Simulation summary

CdSc3C (Pm-3m, no. 221); vdW-DF-cx; polycrystalline shear modulus in the Voigt-Reuss-Hill approximation 52.01 GPa; aggregate Young's modulus Y (VRH) 132.9 GPa; C11 145.2 GPa; C12 76.93 GPa; C44 68.97 GPa
CoFe (P-6m2, no. 187); SevenNet-l3i5 (machine-learned potential); ΔE_f -0.11 eV/atom
PtAg3 (Pm-3m, no. 221); GGA-PBE; ΔE_f 0.01 eV/atom
B2 GdAg (Pm-3m); WC; net magnetization 3.60 μB/atom
MgCuZnO3 (P3m1); r²SCAN; net magnetization 0.17 μB/atom
rhombohedral perovskite barium titanium oxide, vanadium-for-titanium substitution, under -3% of biaxial strain in the (0001) plane, 1 in 7; GGA-PBEsol; ΔE_sub 2.24 eV
AlGaP2 (P-4m2, no. 115), neutral vacancy on the gallium sublattice, 32-atom cell; r²SCAN (remark: doubtful); net magnetic moment of the simulation cell (spin only) 2.997 Bohr magnetons; maximum site-projected spin moment 0.280 Bohr magnetons
ZrHfS3Se (P3m1, no. 156), antimony-for-selenium substitution (next to 3 Hf), 1 in 6; PBE+D3(BJ); unit cell dimension a 3.631 Å; lattice parameter c 23.52 Å; average distance from the impurity site to the 3 nearest atoms 2.934 Å; change in cell volume per atom 0.380 %
cobalt (Fm-3m, no. 225), (001) face, 5.2 Å film; vdW-DF-cx; WF 4.56 eV [experimental value: Co (fcc, Fm-3m): work function 5 eV]
W2Ba3O9 (R-3c, no. 167); DFT-LDA; computed maximum bandgap in the neighbourhood of the Fermi energy 3.377 eV; computed energy separation between the highest filled and lowest empty states 3.377 eV
TiHfSr2O6 (P4/mbm, no. 127); GGA-PBEsol; unit cell dimension a 5.601 Å; lattice parameter c 8.026 Å; calculated density 6.562 g/cm³; avg. NN distance r_NN 2.108 Å; mean Ti–neighbor distance (6 nearest neighbors) 1.968 Å
Mo3TiC2N2 (P-3m1, no. 164); PET-OMAD-S (machine-learned potential); K_0 312 GPa
Hf2SnS6 (C2/m), sheet, 1 layer; r2SCAN+D3(BJ); electron affinity 5.44 eV
boron arsenide (P6_3/mmc, no. 194), 2D sheet, 4 layers; DFT-LDA (remark: doubtful: the reference from which the result counts may be unsound); energy of cleavage 0.14 J/m^2
Au3CdP6 (C2, no. 5); GGA-PBEsol; mean Au–neighbor distance (2 nearest neighbors) 2.351 Å; mean Cd–neighbor distance (2 nearest neighbors) 2.495 Å
L10 GaMn, (110) face, 3.8 Å film; r²SCAN; DOS within ~0.2 eV of E_F 0.644 states/eV per atom; degree of spin polarisation around E_F -29.93 %; maximum site-projected spin moment 3.892 Bohr magnetons
MoWSi4, (100) thin film, about 8 Å thick ({001} on the underlying tetragonal axes), with Al for the outermost Si; GGA-PBE; DOS within ~0.2 eV of E_F 0.769 states/eV per atom
Pd2PtFe3 (P4/mmm, no. 123), (110) face, 3.8 Å film; GGA-PBEsol; net magnetization 1.78 μB/atom
HgKSb (P6_3/mmc, no. 194), (11-20) face, 7.2 Å film; GGA-PBEsol; γ_surf 0.38 J/m^2
hexagonal tungsten disilicide (P6_222, no. 180), (0001) face, 8.9 Å film; DFT-LDA (remark: doubtful: it includes the strain energy of another functional's geometry); γ_surf 2.37 J/m^2
B1 barium sulphide, (110) face, 13.7 Å film; GGA-PBE; computed E_g (direct) 2.025 eV [experimental value: bulk BaS (NaCl structure, Fm-3m): smallest direct gap 3.94 eV (2 K, at X)]
Pb5CdTe6 (C2/m); HSE; computed E_g 0.83 eV
AlGaO3 (R-3, no. 148), (10-11) face, 12.2 Å film; GGA-PBE; γ_surf 1.63 J/m^2
willemite-II silicon nitride, carbon-for-nitrogen substitution, 1 in 16; mBJ; net magnetic moment of the simulation cell (spin only) 1 Bohr magnetons; maximum site-projected spin moment 0.410 Bohr magnetons